| crystal | symmetry | system | functional | remark | result |
|---|---|---|---|---|---|
| amorphous silicon nitride with 20 at.% incorporated H (SiN:H, simulated as Si₄₄N₆₂H₂₆) | - | one CO molecule | transition-state theory on r2SCAN+rVV10 | not checked against measurements; the glass is a bond-switching model; for the intact gas, which may also react with the glass; uncertain by an order of magnitude or more; a real film may be far more permeable; in some cells what the saddle joins is unconfirmed, or the gas reacts beyond the saddle | base-10 logarithm of the dilute-gas permeability P in mol/(m s Pa) at 25 °C, median across 5 cells -60.7; base-10 logarithm of the dilute-gas permeability P in mol/(m s Pa) at 200 °C, median across 5 cells -44.2; base-10 logarithm of the dilute-gas permeability P in mol/(m s Pa) at 400 °C, median across 5 cells -35.7 |
| bixbyite In2O3 | Ia-3 | Ga on In's site, on the In site with 6 O neighbours at a mean 2.18 Å, net spin 1 μB at charge +1 and 0 μB at charge 0 | HISS | such values missed their lab check | effective harmonic phonon energy of the q = +1 potential energy curve in the +1/0 configuration coordinate diagram 28 meV; structural relaxation energy of the q = 0 state from the atomic positions of the q = +1 state 1.48 eV; Huang–Rhys factor for lattice relaxation after the charge-state change +1 → 0, evaluated in charge state 0 41; effective harmonic phonon energy of the q = 0 potential energy curve in the +1/0 configuration coordinate diagram 34 meV; PL FWHM (0 K, electron capture, initial charge +1) 0.54 eV |
| native-oxide model for ruthenium consisting of a disordered RuO₂ layer on Ru(0001) with 3.8 OH per square nanometre | - | full inhibitor layer of aniline (bound by aniline + OH* → C6H6N* + H2O), 3.8 molecules per nm² in a 1.57 nm² surface cell | r2SCAN+rVV10 | this method missed its lab check on layers' densities and losses; one patch of a glass that a learned potential made; sensitive to the site | mean ΔEr per molecule -0.64 eV |
| rearranged amorphous SiO₂ surface with free OH at an adsorbed HCl coverage of 0.7 nm⁻² | - | reaction HCl(g) → HCl(surface, split or whole), 1.45 nm² surface cell | rev-vdW-DF2//r2SCAN+rVV10 | not checked against measurements; a rebuilt layer, which a real surface needn't reach; its edge-sharing tetrahedra may be unusually reactive; one patch of a glass that a learned potential made | avg. reaction energy, zero to current coverage -1.71 eV |
| amorphous form of InGaZnO₄ | - | O atom (neighbours Ga at 1.85 Å (which has 5 O), In at 2.08 Å (4 O), In at 2.10 Å (6 O); 3.79 Å from the defect) at an O vacancy (charge 0; the missing O was bonded to 3 In and 1 Ga; nearest metals In at 1.9 Å, In at 2.0 Å, In at 2.5 Å, Ga at 2.5 Å and Ga at 2.9 Å) | r2SCAN ΔSCF | not checked against measurements; a learned potential made the glass | core-electron binding energy shift ΔCEBE of O 1s from the O mean in the defect-free film -0.24 eV |
| (2×2)-O_hcp/Ru(0001) at θ_O = 0.25 | - | Si atom (in ClHSi; bonded to H and Cl, and to O and 2 Ru of the surface) of reacted SiH3Cl (split into ClHSi (on O and Ru) and 2 × H (on Ru)), adsorbed at an areal density of 0.99/nm² | r2SCAN ΔSCF on r2SCAN+rVV10 geometries | not checked against measurements; other products may be lower | Si 2p3/2 binding energy plus the adsorbate-free surface's work function, minus the 2p3/2 binding energy of Si bonded to 3 H and Cl in gaseous SiH₃Cl -2.53 eV; initial-state part of the Si 2p3/2 shift (relative to Si bonded to 3 H and Cl in gaseous SiH3Cl, after adding the adsorbate-free surface's work function) 0.57 eV; final-state (screening) part of the Si 2p3/2 shift (relative to Si bonded to 3 H and Cl in gaseous SiH3Cl, after adding the adsorbate-free surface's work function) -3.10 eV |
| O atom loss from gaseous HCHO to form CH₂ | - | - | ωB97M-V//ωB97X-D3(BJ) | not checked against measurements | BDE at 0 K 7.70 eV |
| surface reaction Ta(HF)(NH)F₃* → Ta(NH)F₃* + HF* on the N termination of ε-phase TaN(101̄1) | - | - | optB88-vdW//rev-vdW-DF2 | the same calculation in rev-vdW-DF2 missed its lab check; a reactant or product has no intact minimum | activation energy from the adsorbed reactant 0.73 eV |
| HF-mediated Si–N bond breaking with H₃O⁺ participation in the Si(NH₂)₂F-NHSiH₃ cluster model of SiN_x in aqueous media | - | with 3 extra water molecules treated explicitly, 1 mol L⁻¹ preassembled etchant, via an associative pathway | r2SCAN-D4/SMD//B3LYP-D4 | this method missed its lab check | Gibbs free energy of the fourth transition state (2 H transfers) relative to the separated reactants at 25 °C -100.9 kJ/mol; ΔG of adduct intermediate IM4 with respect to the separate reactants at 25 °C -143.9 kJ/mol; ΔG of TS5 (Si–N cleavage) vs. separated reactants at 25 °C -117.1 kJ/mol; product-complex free energy at 25 °C, referenced to the free reactants -162.3 kJ/mol |
| wurtzite-structure AlN containing 12.5 at.% zinc and 12.5 at.% silicon relative to total cations | - | fully relaxed, one Al₃₆Zn₆Si₆N₄₈ SQS, uniform switching through the layered hexagonal (P6_3/mmc) structure | PBEsol | not checked against measurements | barrier height for polarization switching 249.7 meV per formula unit; ΔE between final and initial polarization states, E_final − E_initial, with dopants kept on their original sites -1.2 meV per formula unit; spontaneous polarization Ps (half the switched charge along c) 136.4 μC/cm2 |
| the gas-phase dissociation RuCl2(NH2) → RuCl2 + NH2 | - | - | CCSD(T)//ωB97X-D3(BJ) | not checked against measurements | BDE at 0 K 2.20 eV |
| CH₃OH* → CH₃O* + H* step on ruthenium/silicon-terminated CsCl-type RuSi(110) | - | - | RPBE//rev-vdW-DF2 | - | activation energy from the adsorbed reactant 0.75 eV; ETS relative to the gas-phase reactant 0.73 eV |
| WHCl₅ adsorbate on W(110) | - | - | rev-vdW-DF2 | a pose with a barely broken bond is lower; some starts fell apart, so it may be short-lived | net Bader charge of the adsorbate -1.87 e; ΔWF on adsorption, 1.14 nm² per adsorbate 0.34 eV; largest harmonic frequency of the adsorbed species 1568 cm-1 |
| perovskite SrTiO3 with 2 Zr for Ti in 8 formula units | - | one quasi-random cell, stress-free, space group Cmc21, pseudocubic axes a ≤ b ≤ c | LDA | not checked against measurements; its symmetry isn't settled | lattice constant a 3.908 Å; b 3.908 Å; cell length c 3.909 Å; V_cell/Z 59.71 Å3; average bond angle at the anions bridging octahedra 165.4 degrees; largest cell-angle deviation Δθ_max from 90° 0.3 degrees |
| amorphous Si3N4 with 4.3 NH2 and 4.3 NH per nm² | - | reaction N-H* + SiH(NMe2)3 → N-SiH(NMe2)2* + HNMe2 (SiH(NMe2)3 = tris(dimethylamino)silane), 1.16 nm² cell, gas at 10 Pa | transition-state theory on optB88-vdW//r2SCAN+rVV10 | r2SCAN+rVV10 missed its lab check on sticking probabilities; its edge-sharing tetrahedra may be unusually reactive; one patch of a glass that a learned potential made; the slab has a lower form | log10 of the back-reaction rate constant in s⁻¹ at 250 °C -1.3; log10 γ (γ = reaction probability per collision) at 250 °C -9.9 |
| gaseous Mo(NtBu)2Me2 | - | name: bis(tert-butylimido)dimethylmolybdenum | ωB97X-D3(BJ) | - | energy of zero-point vibrations 8.877 eV |
| Ge-doped monoclinic ZrO₂ (P21/c) with 9.38% of cation sites substituted | - | zero external stress, random alloy modelled by one Zr₂₉Ge₃O₆₄ SQS | PBEsol | - | mean static relative permittivity at constant strain 20.4; smallest principal component of the clamped static dielectric tensor 17.4; intermediate principal low-frequency dielectric constant at constant strain, ionic plus electronic 20.8; highest principal static relative permittivity at constant strain 22.9 |
| surface reaction SiCl₂(a) → SiCl(a) + Cl(a) on the Si termination of CoSi₂(111) in the presence of 16.1 preadsorbed Si atoms per nm² | - | surface cell area 1.12 nm² | harmonic transition-state theory on rev-vdW-DF2 | this method missed its lab check on clean surfaces' barriers | log10(k1/s⁻¹), forward step, T = 200 °C 7.1; log10(k1/s⁻¹), forward step, T = 300 °C 8.1; log10(k1/s⁻¹), forward step, T = 400 °C 8.8; log10 kb (s⁻¹ per site, unit coverages) at 300 °C 6.2; log10 of the reactive sticking coefficient at 300 °C 0.0 |
| CoO⁻ + F dissociation channel of electron attachment to an isolated CoOF molecule | - | - | PBE0-D3(BJ)//ωB97X-D3(BJ) | not checked against measurements; a ground state's spin is unsure | thermochemical threshold Eth(0 K) 3.45 eV |
| gas-phase dissociative ionization e⁻ + Zn(OH)(iPr-amd) → Zn(OH) + iPr-amd⁺ (rearranged) + 2 e⁻ | - | iPr-amd: N,N'-diisopropylacetamidinato | PBE0-D3(BJ)//ωB97X-D3(BJ) | not checked against measurements | thermochemical threshold Eth(0 K) 9.19 eV |
| hydroxylated α-Al₂O₃(0001) slab carrying 15.3 bridging OH groups per square nanometer of surface | - | surface Al atom (bonded to 5 O; 1.4 Å below the adsorbate-free surface's top heavy atom) beside the adsorbed product of the step O-H* + MoCl5 → O-MoCl4* + HCl, adsorbed at an areal density of 0.73/nm² | r2SCAN ΔSCF on r2SCAN+rVV10 geometries | its lab check passed, but had no case like this; its calibration, in a metal, may not carry over; the product may have lower forms | Al 2p3/2 XPS binding energy referred to the vacuum level of the surface before adsorption and calibrated to a single measured peak 77.86 eV |
| the gas-phase dissociative electron attachment e⁻ + RuCpMe(CO) → RuCpMe⁻ + CO | - | - | PBE0-D3(BJ)//ωB97X-D3(BJ) | not checked against measurements; a ground state's spin is unsure | thermochemical threshold Eth(0 K) 1.72 eV |
| polar orthorhombic (Pca21) ZrO2 with Ca on 3.12% of the cation sites and Ta on 6.25% of the cation sites | - | stress-free, one quasi-random Zr29Ta2CaO64 cell, single domain, axis 1 the long one and 3 along the polarization as counted from fluorite | r2SCAN+rVV10 | not checked against measurements | C44 86 GPa; C55 88 GPa; C66 125 GPa |
| a-SiCN:H with 39 at.% H (modeled as Si₃₆N₂₂C₂₈H₅₄) | - | one H2 molecule, most stable site in a single supercell, center 2.4 Å from the nearest unperturbed host atom, shortest guest–host distance d(H–H) = 2.39 Å, static | r2SCAN+rVV10 | the glass is a bond-switching model | ω_harm of the guest (highest mode, fixed host) 4300 cm-1; harmonic vibrational frequency of the guest's 2nd highest mode with the glass atoms frozen 360 cm-1; 3rd highest harmonic frequency of the guest (host atoms fixed) 340 cm-1; 4th highest harmonic vibrational wavenumber of the guest in the rigid glass 210 cm-1; 5th highest harmonic vibrational wavenumber of the guest in the rigid glass 150 cm-1 |